First-principles data

a-HfO₂ slab with 6.7 surface OH per nm², tetrakis(dimethylamido)hafnium adsorbed on a full inhibitor layer of benzoic acid (bound by PhCOOH + OH* → C7H5O2* + H2O; 5.0 per nm²), 1.19 nm² supercell, gas pressure 10 Pa by transition-state theory on r2SCAN+rVV10 (remark: not checked against measurements; one patch of a glass that a learned potential made; with estimated vibrations) => log10 of the equilibrium fractional coverage by the intact molecule, ignoring reactions (250 °C) -9.0
bare tungsten(110), dicarbonyl(methylcyclopentadienyl)(nitrosyl)molybdenum adsorbed on a full inhibitor layer of butanethiol (bound by BuSH → C4H9S* + ½ H2; 6.1 per nm²), less one molecule per cell,, 1.48 nm² supercell, gas pressure 10 Pa by transition-state theory on r2SCAN+rVV10 (remark: not checked against measurements; it binds more strongly between the inhibitors; the reference layer relaxed to a lower form; with estimated vibrations) => log10 of the equilibrium fractional coverage by the intact molecule, ignoring reactions (250 °C) -8.6